Calculations on an interstitial ruthenium atom in tellurantimony (antimony(III) telluride) with DD-RSH-CAM (remark: an unsure finite-size correction; a lower state may be missing; spin-orbit coupling matters here, and is left out; less sure for a partly filled d or f shell; a charge may not be stable; this method missed its lab check) yield a transition level above valence band (0/-2) of 0.17 eV and a transition level below conduction band (0/-2) of 0.11 eV.

With HSE, we obtain for beryllium substituting for silicon in 4H-silicon carbide (in its lowest form at each charge) (remark: not checked against measurements) a transition level above valence band (-1/-2) of 1.18 eV, a pressure coefficient of the transition level's height above the valence band (-1/-2) of -3 meV/GPa and a pressure coefficient of the transition level's depth below the conduction band (-1/-2) of 5 meV/GPa. Experimentally, SiC (phase not stated) has a defect level above the valence band of 0.6 eV (for Be, Hall mobility, acceptor, one of two levels of double acceptor, simplified analysis, Hall measurements).

With G0W0 from r²SCAN + r²SCAN relaxation energies, we obtain for arsenic substituting for oxygen in indium gallium zinc oxide (ZnInGaO4) (R3m) (on the 3a site with 1 Ga + 3 Zn neighbours at a mean 1.98 Å) (remark: the host's gap may be too narrow; not converged with the cell's size; not checked against measurements) a transition level above valence band (0/-1) of 2.98 eV.

Calculations on an interstitial gold atom in rutile stannic oxide with HSE (remark: a lower state may be missing; spin-orbit coupling matters here, and is left out; less sure for a partly filled d or f shell; a charge may not be stable; the carriers may be the host's own; the host's gap may be too narrow; this method missed its lab check) yield a transition level above valence band (+4/+3) of 0.03 eV and a transition level below conduction band (+4/+3) of 2.84 eV.

With DD-RSH-CAM, we obtain for cadmium substituting for gallium in cubic gallium(III) arsenide (remark: spin-orbit coupling matters here, and is left out; may be too deep; this method missed its lab check) a transition level above valence band (0/-1) of 0.29 eV and a transition level below conduction band (0/-1) of 1.28 eV. In the lab, GaAs (zincblende, F-43m) shows a defect level above the valence band of 0.0347 eV (for Cd, acceptor).

Calculations on boron substituting for oxygen in monoclinic hafnia (P21/c) (on the 4e site with 3 Hf + 1 O neighbours at a mean 2.19 Å) with r²SCAN with HSE06 band edges (remark: a charge may not be stable; the host's gap may be too narrow) yield a transition level above valence band (-2/-3) of 4.72 eV and a transition level below conduction band (-2/-3) of 0.97 eV.

Calculations on zirconium substituting for aluminum in YAG (yttrium aluminum garnet) (Ia-3d) (on the 16a site with 6 O neighbours at a mean 1.92 Å) with r²SCAN with HSE06 band edges + a polaron self-interaction correction (remark: less sure for a partly filled d or f shell; the host's gap may be too narrow; this method missed its lab check) yield a transition level above valence band (+1/0) of 5.31 eV and a transition level below conduction band (+1/0) of 0.94 eV.

With r²SCAN with HSE06 band edges, we obtain for germanium substituting for zirconium in polar orthorhombic zirconium dioxide (remark: the host's gap may be too narrow; the carriers probably lie mostly on the host's atoms) a transition level above valence band (0/-2) of 3.81 eV and a transition level below conduction band (0/-2) of 1.69 eV.

Calculations on chromium substituting for germanium in zinc-blende Ge0.5Si0.5 with HSE (remark: less sure for a partly filled d or f shell; this method missed its lab check) yield a transition level above valence band (0/-1) of 0.65 eV and a transition level below conduction band (0/-1) of 0.44 eV.

Calculations on an interstitial ruthenium atom in bixbyite yttria with DD-RSH-CAM (remark: a lower state may be missing; less sure for a partly filled d or f shell; the carriers may be the host's own; a charge may not be stable; the host's gap may be too wide; this method missed its lab check) yield a transition level above valence band (+4/+3) of 1.58 eV and a transition level below conduction band (+4/+3) of 5.50 eV.

Calculations on a neighbouring pair of Se vacancies, one in the top and one in the bottom Se sublayer, in free-standing monolayer 1T-HfSe2 with r²SCAN+rVV10 (remark: a shallow level, mostly set by the cell's size; depends on the cell's size; such values missed their lab check) yield a transition level above valence band (+2/+1) of 0.47 eV, a transition level below conduction band (+2/+1) of 0.48 eV, a transition level relative to the vacuum level (+2/+1) of -5.43 eV, a transition level above valence band (+1/0) of 0.78 eV, a transition level below conduction band (+1/0) of 0.18 eV and a transition level relative to the vacuum level (+1/0) of -5.12 eV.

Calculations on hydrogen substituting for oxygen in wurtzite zinc(II) oxide with DD-RSH-CAM + a hydrogenic model with r²SCAN's band mass (remark: the host's gap may be too wide; this method missed its lab check) yield a transition level above valence band (+1/0) of 3.91 eV and a transition level below conduction band (+1/0) of 0.03 eV. In the lab, ZnO (P63mc) shows a defect level below the conduction band of 53 meV, or 0.053 eV (for H, shallow donor, bond-centred hydrogen) and a defect level below the conduction band of 37 meV (for H, donor).

Calculations on O interstitial in amorphous In-Ga-Zn-O (In:Ga:Zn = 3:1:1) (at a site where it rests at charge 0 as a peroxide ion, with O bonded to Ga at 1.95 Å, Zn at 2.14 Å, In at 2.30 Å, and O bonded to Zn at 2.09 Å, In at 2.26 Å, In at 2.43 Å) with HSE (remark: a learned potential made the glass; not checked against measurements, and a related check on crystals missed; one site in one model; includes a lasting rearrangement of the glass) yield a transition level above valence band (0/-2) of 1.43 eV.

Calculations on interstitial Ge in diamond cubic Si (Fd-3m) (in its lowest form at each charge) with r²SCAN yield a transition level above valence band (+2/0) of 0.40 eV, a pressure coefficient of the transition level's height above the valence band (+2/0) of -3 meV/GPa and a pressure coefficient of the transition level's depth below the conduction band (+2/0) of -14 meV/GPa.

With r²SCAN, we obtain for O interstitial in amorphous In-Ga-Zn-O (In:Ga:Zn = 1:2:1) (at a site where it rests at charge 0 as a peroxide ion, with O bonded to Zn at 2.08 Å, Ga at 2.17 Å, In at 2.22 Å, and O bonded to Ga at 2.12 Å, In at 2.18 Å) (remark: a learned potential made the glass; not checked against measurements, and a related check on crystals missed; one site in one model) a transition level above valence band (0/-2) of 0.30 eV.

With r²SCAN+rVV10 with spin–orbit coupling, we obtain for the Cl_N substitutional defect in freestanding single-layer β-ZrNCl (remark: depends on the cell's size; a carrier spreads over the cell; such values missed their lab check) a transition level above valence band (+2/+1) of 1.27 eV, a transition level below conduction band (+2/+1) of 0.92 eV and a transition level relative to the vacuum level (+2/+1) of -5.67 eV.

Calculations on silver substituting for silicon in sinoite (disilicon dinitride oxide) with DD-RSH-CAM (remark: less sure for a partly filled d or f shell; the host's gap may be too wide) yield a transition level above valence band (+1/0) of 1.68 eV, a transition level below conduction band (+1/0) of 6.43 eV, a transition level above valence band (0/-1) of 2.35 eV, a transition level below conduction band (0/-1) of 5.76 eV, a transition level above valence band (-1/-2) of 3.49 eV and a transition level below conduction band (-1/-2) of 4.62 eV.

With DD-PBE0 on r²SCAN geometries, we obtain for an extra Ca atom in ordinary-density amorphous SiO2 built by bond switching (mean over cells' lowest sites) (remark: not checked against measurements; the glass is a bond-switching model) a transition level above valence band (+2/0) of 6.73 eV.

With HSE, we obtain for C_Se in free-standing monolayer Janus 2H-WSSe (remark: such values missed their lab check) a transition level above valence band (0/-1) of 1.35 eV, a transition level below conduction band (0/-1) of 0.89 eV, a transition level relative to the vacuum level (0/-1) of -4.47 eV, a transition level above valence band (-1/-2) of 2.68 eV, a transition level below conduction band (-1/-2) of -0.44 eV and a transition level relative to the vacuum level (-1/-2) of -3.14 eV.

Calculations on an interstitial molybdenum atom in wurtzite gallium(III) nitride with r²SCAN with HSE06 band edges (remark: a lower state may be missing; less sure for a partly filled d or f shell; an unsure finite-size correction; the host's gap may be too narrow) yield a transition level above valence band (+4/+3) of 0.71 eV, a transition level below conduction band (+4/+3) of 2.51 eV, a transition level above valence band (+3/+2) of 1.55 eV and a transition level below conduction band (+3/+2) of 1.66 eV.

Calculations on an interstitial tungsten atom in ordered In0.75Al0.25As (P-43m) (an ordered alloy) with r²SCAN+rVV10 with HSE06 band edges (remark: a lower state may be missing; spin-orbit coupling matters here, and is left out; less sure for a partly filled d or f shell; a charge may not be stable; an unsure finite-size correction) yield a transition level above valence band (+4/+3) of 0.01 eV and a transition level below conduction band (+4/+3) of 1.03 eV.

Calculations on a nitrogen-site vacancy complexed with silicon substituting for aluminum in wurtzite aluminum nitride (P63mc) (in its lowest form at each charge) with DD-r²SCAN (remark: not checked against measurements) yield a transition level above valence band (0/-1) of 5.27 eV, a pressure coefficient of the transition level's height above the valence band (0/-1) of 8 meV/GPa and a pressure coefficient of the transition level's depth below the conduction band (0/-1) of 36 meV/GPa.

Calculations on Sn on Bi's site in free-standing monolayer BiOCl with dielectric-dependent range-separated hybrid r²SCAN (remark: such values missed their lab check) yield a transition level above valence band (+1/-1) of 2.79 eV, a transition level below conduction band (+1/-1) of 2.14 eV and a transition level relative to the vacuum level (+1/-1) of -6.01 eV.

Calculations on iron substituting for tungsten in 2H-tungsten disulphide with DD-RSH-CAM (remark: less sure for a partly filled d or f shell; a charge may not be stable; this method missed its lab check) yield a transition level above valence band (-2/-4) of 1.48 eV and a transition level below conduction band (-2/-4) of 0.14 eV.